KAu3S2 in P-3m1, element: K
functional: r2SCAN, harmonic
r2SCAN-calculated lowest optical vibrational frequency at Γ (minus sign for imaginary modes): 43 cm^-1
frequency of the top phonon branch at Γ at the r2SCAN level, ignoring LO-TO splitting: 338 cm^-1
lowest wavenumber of the cell-doubling phonons calculated with r2SCAN (negative if imaginary): 13 cm^-1
largest imaginary phonon frequency (r2SCAN, given as negative, 0 if none): 0 cm^-1
maximum phonon frequency (r2SCAN): 340 cm^-1
⟨ωph⟩ (r2SCAN): 133 cm^-1

LiN in P4/mbm
functional: r2SCAN, harmonic
r2SCAN-calculated lowest optical vibrational frequency at Γ (minus sign for imaginary modes): 128 cm^-1
frequency of the top phonon branch at Γ at the r2SCAN level, ignoring LO-TO splitting: 1559 cm^-1
lowest wavenumber of the cell-doubling phonons calculated with r2SCAN (negative if imaginary): -125 cm^-1
largest imaginary phonon frequency (r2SCAN, given as negative, 0 if none): -125 cm^-1
maximum phonon frequency (r2SCAN): 1559 cm^-1

NiF3 in R-3
functional: harmonic phonons (r2SCAN, with PBE+U's Born charges)
r2SCAN-calculated lowest optical vibrational frequency at Γ (minus sign for imaginary modes): 170 cm^-1
frequency of the top phonon branch at Γ at the r2SCAN level, ignoring LO-TO splitting: 605 cm^-1
lowest wavenumber of the cell-doubling phonons calculated with r2SCAN (negative if imaginary): 105 cm^-1
largest imaginary phonon frequency (r2SCAN, given as negative, 0 if none): 0 cm^-1
maximum phonon frequency (r2SCAN): 652 cm^-1
⟨ωph⟩ (r2SCAN): 333 cm^-1

Li3Sn in Fm-3m
functional: r2SCAN, harmonic
r2SCAN-calculated lowest optical vibrational frequency at Γ (minus sign for imaginary modes): 208 cm^-1
frequency of the top phonon branch at Γ at the r2SCAN level, ignoring LO-TO splitting: 360 cm^-1
lowest wavenumber of the cell-doubling phonons calculated with r2SCAN (negative if imaginary): 67 cm^-1
largest imaginary phonon frequency (r2SCAN, given as negative, 0 if none): 0 cm^-1
maximum phonon frequency (r2SCAN): 381 cm^-1
⟨ωph⟩ (r2SCAN): 239 cm^-1

Li8Ca3MgF16 in P4/nmm
functional: r2SCAN, harmonic
r2SCAN-calculated lowest optical vibrational frequency at Γ (minus sign for imaginary modes): 33 cm^-1
frequency of the top phonon branch at Γ at the r2SCAN level, ignoring LO-TO splitting: 623 cm^-1
lowest wavenumber of the cell-doubling phonons calculated with r2SCAN (negative if imaginary): 18 cm^-1
largest imaginary phonon frequency (r2SCAN, given as negative, 0 if none): 0 cm^-1
maximum phonon frequency (r2SCAN): 655 cm^-1
⟨ωph⟩ (r2SCAN): 308 cm^-1

PtGeSe in Pca21, element: Ge
functional: r2SCAN+rVV10, harmonic
r2SCAN-calculated lowest optical vibrational frequency at Γ (minus sign for imaginary modes): 102 cm^-1
frequency of the top phonon branch at Γ at the r2SCAN level, ignoring LO-TO splitting: 264 cm^-1
lowest wavenumber of the cell-doubling phonons calculated with r2SCAN (negative if imaginary): 61 cm^-1
largest imaginary phonon frequency (r2SCAN, given as negative, 0 if none): 0 cm^-1
maximum phonon frequency (r2SCAN): 280 cm^-1
⟨ωph⟩ (r2SCAN): 180 cm^-1

RbAg2TaSe4 in Ama2, element: Rb
functional: r2SCAN+rVV10, harmonic
r2SCAN-calculated lowest optical vibrational frequency at Γ (minus sign for imaginary modes): 23 cm^-1
frequency of the top phonon branch at Γ at the r2SCAN level, ignoring LO-TO splitting: 280 cm^-1
lowest wavenumber of the cell-doubling phonons calculated with r2SCAN (negative if imaginary): -18 cm^-1
largest imaginary phonon frequency (r2SCAN, given as negative, 0 if none): -18 cm^-1
maximum phonon frequency (r2SCAN): 285 cm^-1

MgRhH in P4/mmm
functional: r2SCAN, harmonic
r2SCAN-calculated lowest optical vibrational frequency at Γ (minus sign for imaginary modes): 213 cm^-1
frequency of the top phonon branch at Γ at the r2SCAN level, ignoring LO-TO splitting: 1796 cm^-1
lowest wavenumber of the cell-doubling phonons calculated with r2SCAN (negative if imaginary): 91 cm^-1
largest imaginary phonon frequency (r2SCAN, given as negative, 0 if none): 0 cm^-1
maximum phonon frequency (r2SCAN): 2119 cm^-1
⟨ωph⟩ (r2SCAN): 452 cm^-1

CaNiH3 in Pm-3m, at: R
functional: r2SCAN, harmonic
r2SCAN-calculated lowest optical vibrational frequency at Γ (minus sign for imaginary modes): 197 cm^-1
frequency of the top phonon branch at Γ at the r2SCAN level, ignoring LO-TO splitting: 1179 cm^-1
lowest wavenumber of the cell-doubling phonons calculated with r2SCAN (negative if imaginary): 136 cm^-1
largest imaginary phonon frequency (r2SCAN, given as negative, 0 if none): 0 cm^-1
maximum phonon frequency (r2SCAN): 1271 cm^-1
⟨ωph⟩ (r2SCAN): 649 cm^-1

MgPdSn in F-43m
functional: r2SCAN, harmonic
r2SCAN-calculated lowest optical vibrational frequency at Γ (minus sign for imaginary modes): 153 cm^-1
frequency of the top phonon branch at Γ at the r2SCAN level, ignoring LO-TO splitting: 226 cm^-1
lowest wavenumber of the cell-doubling phonons calculated with r2SCAN (negative if imaginary): 68 cm^-1
largest imaginary phonon frequency (r2SCAN, given as negative, 0 if none): 0 cm^-1
maximum phonon frequency (r2SCAN): 235 cm^-1
⟨ωph⟩ (r2SCAN): 148 cm^-1

Pt2InSb in P-6m2
functional: r2SCAN, harmonic
r2SCAN-calculated lowest optical vibrational frequency at Γ (minus sign for imaginary modes): 76 cm^-1
frequency of the top phonon branch at Γ at the r2SCAN level, ignoring LO-TO splitting: 183 cm^-1
lowest wavenumber of the cell-doubling phonons calculated with r2SCAN (negative if imaginary): 47 cm^-1
largest imaginary phonon frequency (r2SCAN, given as negative, 0 if none): 0 cm^-1
maximum phonon frequency (r2SCAN): 197 cm^-1
⟨ωph⟩ (r2SCAN): 114 cm^-1

CaScTcH6 in F-43m
functional: r2SCAN, harmonic
r2SCAN-calculated lowest optical vibrational frequency at Γ (minus sign for imaginary modes): 135 cm^-1
frequency of the top phonon branch at Γ at the r2SCAN level, ignoring LO-TO splitting: 1823 cm^-1
lowest wavenumber of the cell-doubling phonons calculated with r2SCAN (negative if imaginary): 91 cm^-1
largest imaginary phonon frequency (r2SCAN, given as negative, 0 if none): 0 cm^-1
maximum phonon frequency (r2SCAN): 1824 cm^-1
⟨ωph⟩ (r2SCAN): 738 cm^-1

Sc2Au in Pnma, element: Au
functional: r2SCAN, harmonic
r2SCAN-calculated lowest optical vibrational frequency at Γ (minus sign for imaginary modes): 61 cm^-1
frequency of the top phonon branch at Γ at the r2SCAN level, ignoring LO-TO splitting: 256 cm^-1
lowest wavenumber of the cell-doubling phonons calculated with r2SCAN (negative if imaginary): 34 cm^-1
largest imaginary phonon frequency (r2SCAN, given as negative, 0 if none): 0 cm^-1
maximum phonon frequency (r2SCAN): 260 cm^-1
⟨ωph⟩ (r2SCAN): 153 cm^-1

YAgS2 in R-3m
functional: r2SCAN+rVV10, harmonic
r2SCAN-calculated lowest optical vibrational frequency at Γ (minus sign for imaginary modes): 48 cm^-1
frequency of the top phonon branch at Γ at the r2SCAN level, ignoring LO-TO splitting: 281 cm^-1
lowest wavenumber of the cell-doubling phonons calculated with r2SCAN (negative if imaginary): 17 cm^-1
largest imaginary phonon frequency (r2SCAN, given as negative, 0 if none): 0 cm^-1
maximum phonon frequency (r2SCAN): 312 cm^-1
⟨ωph⟩ (r2SCAN): 156 cm^-1

GaO(OH) in R3m
functional: r2SCAN+D4, harmonic
r2SCAN-calculated lowest optical vibrational frequency at Γ (minus sign for imaginary modes): 302 cm^-1
frequency of the top phonon branch at Γ at the r2SCAN level, ignoring LO-TO splitting: 2559 cm^-1
lowest wavenumber of the cell-doubling phonons calculated with r2SCAN (negative if imaginary): 41 cm^-1
largest imaginary phonon frequency (r2SCAN, given as negative, 0 if none): 0 cm^-1
maximum phonon frequency (r2SCAN): 2961 cm^-1
⟨ωph⟩ (r2SCAN): 697 cm^-1

YNiH4 in Cmcm, element: Ni
functional: r2SCAN, harmonic
r2SCAN-calculated lowest optical vibrational frequency at Γ (minus sign for imaginary modes): 76 cm^-1
frequency of the top phonon branch at Γ at the r2SCAN level, ignoring LO-TO splitting: 1793 cm^-1
lowest wavenumber of the cell-doubling phonons calculated with r2SCAN (negative if imaginary): 55 cm^-1
largest imaginary phonon frequency (r2SCAN, given as negative, 0 if none): 0 cm^-1
maximum phonon frequency (r2SCAN): 1807 cm^-1
⟨ωph⟩ (r2SCAN): 735 cm^-1

GeIr2Se3 in P21, element: Ge
functional: r2SCAN+rVV10, harmonic
r2SCAN-calculated lowest optical vibrational frequency at Γ (minus sign for imaginary modes): 111 cm^-1
frequency of the top phonon branch at Γ at the r2SCAN level, ignoring LO-TO splitting: 273 cm^-1
lowest wavenumber of the cell-doubling phonons calculated with r2SCAN (negative if imaginary): 71 cm^-1
largest imaginary phonon frequency (r2SCAN, given as negative, 0 if none): 0 cm^-1
maximum phonon frequency (r2SCAN): 279 cm^-1
⟨ωph⟩ (r2SCAN): 191 cm^-1

Ba4Ti3SnO12 in Cm
functional: r2SCAN+rVV10, harmonic
r2SCAN-calculated lowest optical vibrational frequency at Γ (minus sign for imaginary modes): 68 cm^-1
frequency of the top phonon branch at Γ at the r2SCAN level, ignoring LO-TO splitting: 773 cm^-1
lowest wavenumber of the cell-doubling phonons calculated with r2SCAN (negative if imaginary): 41 cm^-1
largest imaginary phonon frequency (r2SCAN, given as negative, 0 if none): 0 cm^-1
maximum phonon frequency (r2SCAN): 773 cm^-1
⟨ωph⟩ (r2SCAN): 312 cm^-1

LaLu5Ru2Rh2 in P4/mmm, element: La
functional: r2SCAN, harmonic
r2SCAN-calculated lowest optical vibrational frequency at Γ (minus sign for imaginary modes): 30 cm^-1
frequency of the top phonon branch at Γ at the r2SCAN level, ignoring LO-TO splitting: 171 cm^-1
lowest wavenumber of the cell-doubling phonons calculated with r2SCAN (negative if imaginary): -48 cm^-1
largest imaginary phonon frequency (r2SCAN, given as negative, 0 if none): -48 cm^-1
maximum phonon frequency (r2SCAN): 177 cm^-1